Formula & System & Theory & Remark & Result \\
\hline
bare W(110) slab & reaction Mo(NMe2)4 → C8H23MoN4* + H* (by C-H scission; Mo(NMe2)4 = tetrakis(dimethylamido)molybdenum), 1.13 nm² cell & r²SCAN+rVV10 & other bonds change too & C–H separation at the saddle point for the bond that breaks 1.44 Å; TS imaginary frequency (lower bound) 1220 cm^-1 \\
bare Mo(110) slab & reaction BuSH → C4H9S* + H* (by C-H scission; BuSH = butanethiol), 1.12 nm² cell & r²SCAN+rVV10 & - & C–H separation at the saddle point for the bond that breaks 1.44 Å; TS imaginary frequency (lower bound) 1048 cm^-1 \\
Ru(0001), with a quarter layer of O in hcp hollows (2×2) & reaction Ru(tmm)(CO)3 → C7H5O3Ru* + H* (by C-H scission, on the surface's metal atoms; Ru(tmm)(CO)3 = tricarbonyl(trimethylenemethane)ruthenium), 1.01 nm² cell & r²SCAN+rVV10 & - & C–H separation at the saddle point for the bond that breaks 1.64 Å; TS imaginary frequency (lower bound) 907 cm^-1; ZPE(TS) − ZPE(separated reactants) -0.23 eV \\
bare Cu(111) slab & reaction SiMe3(NMe2) → C5H14NSi* + H* (by C-H scission; SiMe3(NMe2) = (dimethylamino)trimethylsilane), 0.88 nm² cell & r²SCAN+rVV10 & - & C–H separation at the saddle point for the bond that breaks 2.10 Å; TS imaginary frequency (lower bound) 46 cm^-1; ZPE(TS) − ZPE(separated reactants) -0.15 eV \\